Simulation summary

At the GFN1-xTB (tight binding) level, Al2Ga2PAs3 [P3m1] ([0001] axis strained uniaxially by -1%) shows an E_strain of 0.770 meV atom⁻¹ and a stress along the uniaxial loading direction (positive for tension) of -1.128 GPa.
According to SevenNet-l3i5 (machine-learned potential), Hf2Ge [I4/mcm] (-0.8% biaxial strain in the (110) plane) has an E_strain of 2.001 meV atom⁻¹ and a mean in-plane stress (negative in compression) of -2.094 GPa.
According to DFT-LDA, IrCu4Ag [P3m1] (+3% uniaxial strain along [11-20]) has an E_strain of 5.279 meV atom⁻¹ and a stress along the uniaxial loading direction (positive for tension) of 4.549 GPa.
According to HSEsol, SnFe3 [P63/mmc] ((10-10)-plane biaxial strain: +1%, cell clamped out of plane) (remark: doubtful) has an E_strain of 2.717 meV atom⁻¹ and a mean in-plane stress (negative in compression) of 2.918 GPa.
At the DFT (PBEsol) level, TiV2NiSi2 [R-3m] (-4.5% biaxial strain in the (0001) plane, other dimensions held) shows an E_strain of 62.10 meV atom⁻¹ and a mean in-plane stress (negative in compression) of -15.32 GPa.
At the SevenNet-l3i5 (machine-learned potential) level, KNaSrCaI6 [R3] (+1% uniaxial strain along [11-20]) shows an E_strain of 0.142 meV atom⁻¹ and a stress along the uniaxial loading direction (positive for tension) of 0.101 GPa.
At the MACE-MPA-0 (machine-learned potential) level, Mn2BaAs2 [I4/mmm] (biaxially strained by -2% in the (100) plane) shows an E_strain of 7.038 meV atom⁻¹ and a mean in-plane stress (negative in compression) of -2.831 GPa.
At the DFT (r2SCAN) level, Si2GeC3 [Cm] (+1.6% biaxial strain in the (100) plane) (remark: doubtful) shows an E_strain of 9.530 meV atom⁻¹.
According to DFT (PBEsol), Ni3Ti-type Pt3Ti (biaxially strained by -1% in the (0001) plane) has an E_strain of 5.050 meV atom⁻¹ and a mean in-plane stress (negative in compression) of -5.182 GPa.
At the r2SCANh level, tetragonal InTe (biaxially strained by -1.6% in the (100) plane) shows an E_strain of 2.831 meV atom⁻¹ and a mean in-plane stress (negative in compression) of -0.861 GPa.
At the Stillinger-Weber (force field) level, ZnCd3S2Te2 [R3m] (biaxially strained by +0.5% in the (0001) plane) shows an E_strain of 0.415 meV atom⁻¹ and a mean in-plane stress (negative in compression) of 0.480 GPa.
According to PET-OMat-S (machine-learned potential), AlFeCo2 [Fm-3m] (biaxially strained by +1.6% in the (110) plane) has an E_strain of 7.011 meV atom⁻¹ and a mean in-plane stress (negative in compression) of 5.893 GPa.
According to DFT (PBEsol), Hf5N4 [I4/m] (biaxially strained by -1.2% in the (110) plane) has an E_strain of 5.740 meV atom⁻¹ and a mean in-plane stress (negative in compression) of -6.169 GPa.
According to CHGNet 0.3.0 (machine-learned potential), Pd2Si5GeP4 [P1] ([010] axis strained uniaxially by -1.5%) has an E_strain of 0.526 meV atom⁻¹ and a stress along the uniaxial loading direction (positive for tension) of -0.623 GPa.
According to DFT (r2SCAN), In5C3N [P63mc] (biaxially strained by +1.5% in the (10-10) plane) has an E_strain of 3.870 meV atom⁻¹ and a mean in-plane stress (negative in compression) of 2.564 GPa.
According to PET-OMat-S (machine-learned potential), Pb4Sn3S7 [Imm2] (-4.5% uniaxial strain along [100]) has an E_strain of 8.509 meV atom⁻¹ and a stress along the uniaxial loading direction (positive for tension) of -2.252 GPa.
At the DFT (PBEsol) level, SrCsCO3F [P-6m2] (biaxially strained by -2% in the (11-20) plane) shows an E_strain of 5.233 meV atom⁻¹ and a mean in-plane stress (negative in compression) of -2.044 GPa.
According to PET-OMAD-S (machine-learned potential), InSiO3 [P-31m] ([1-100] axis strained uniaxially by -1%) has an E_strain of 0.703 meV atom⁻¹ and a stress along the uniaxial loading direction (positive for tension) of -1.689 GPa.
At the DFT (r2SCAN) level, In3Ga3P2Sb4 [Cm] (biaxially strained by -1.5% in the (001) plane) shows an E_strain of 4.901 meV atom⁻¹ and a mean in-plane stress (negative in compression) of -1.823 GPa.
At the MACE-MPA-0 (machine-learned potential) level, pyrite-type PbO2 (biaxially strained by +1% in the (001) plane) shows an E_strain of 1.779 meV atom⁻¹ and a mean in-plane stress (negative in compression) of 2.075 GPa.
At the DFT (PBEsol) level, B-Ta2O5 [C2/c] (biaxially strained by +1% in the (100) plane) shows an E_strain of 1.735 meV atom⁻¹ and a mean in-plane stress (negative in compression) of 2.656 GPa.
At the DFT (r2SCAN) level, SnMn3 [P63/mmc] (sheared by +2.4% between the [0001] and [1-100] axes) (remark: doubtful) shows an E_strain of 1.811 meV atom⁻¹ and a σ_shear of 1.462 GPa.
At the MACE-MPA-0 (machine-learned potential) level, AuIn3Sr4N4 [I4mm] (biaxially strained by -1.5% in the (001) plane) shows an E_strain of 3.130 meV atom⁻¹ and a mean in-plane stress (negative in compression) of -1.666 GPa.
At the SevenNet-0 (machine-learned potential) level, Fe2YLaCSi2 [Cm] ([010] axis strained uniaxially by +2.4%) shows an E_strain of 3.403 meV atom⁻¹ and a stress along the uniaxial loading direction (positive for tension) of 2.811 GPa.